DFT results

| compound | space group | system | measured | functional | remark | result |
|---|---|---|---|---|---|---|
| ScTaO<sub>4</sub> | Cmmm | +0.8% biaxial strain in the (001) plane | - | GGA-PBEsol | - | theoretical energy gap 2.5 eV |
| B<sub>2</sub>NP | P-6m2 | at 4 GPa | - | HSE | - | theoretical minimum direct energy gap 0.724 eV |
| GeSi<sub>2</sub> | Imma | at 4.5 GPa | - | GGA-PBEsol | - | cell parameter a 3.841 Å; unit-cell edge length b 11.52 Å; cell length c 5.428 Å; theoretical density 3.561 g/cc; average nearest-neighbor distance 2.335 Å; minimum first-shell coordination distance d<sub>min</sub> of Si 2.318 Å |
| CoAl<sub>4</sub> | C2/m | at 10 GPa | - | GGA-PBE | - | mean atomic volume 13 A^3/atom |
| HfCu<sub>2</sub>Al | P4mm | - | - | GGA-PBE | - | theoretical density 9.086 g/cc; average nearest-neighbor distance 2.614 Å; cell parameter a 3.074 Å; cell length c 6.434 Å; average Hf-site bond length (14 nearest neighbors) 2.976 Å |
| CuIn3As2Se2 | P-4m2 | - | - | HSE | - | theoretical energy gap 0.5 eV |
| α-WSi<sub>2</sub> | - | -2.4% uniaxial strain along [110] | WSi2 (hexagonal, P6222): band gap = 0.4 eV (film, from temperature dependence of resistivity, resistivity versus temperature) | GGA-PBEsol | - | theoretical energy gap 0.0 eV |
| Ti3AuC | Pm-3m | - | - | MACE-MPA-0 (machine-learned potential) | - | formation energy -0.6 eV atom⁻¹ |
| Zn2AsBr | R3m | - | - | PET-OMat-S (machine-learned potential) | doubtful: it relaxed to a cell whose proportions differ from the given one's by over 8% | minimum optical phonon frequency ω<sub>min</sub> at the Γ point (imaginary modes negative) 45.42 1/cm |
| Hf3Zr3Ti2O16 | C2 | +0.5% biaxial strain in the (010) plane | - | GGA-PBE | - | theoretical energy gap 3.4 eV |
| TiCrC | P3m1 | - | - | SevenNet-0 (machine-learned potential) | - | minimum optical phonon frequency ω<sub>min</sub> at the Γ point (imaginary modes negative) 235.2 1/cm |
| TiW | R-3m | - | - | PET-OMat-S (machine-learned potential) | - | structural energy difference relative to the P4/mmm form 123.4 meV atom⁻¹ |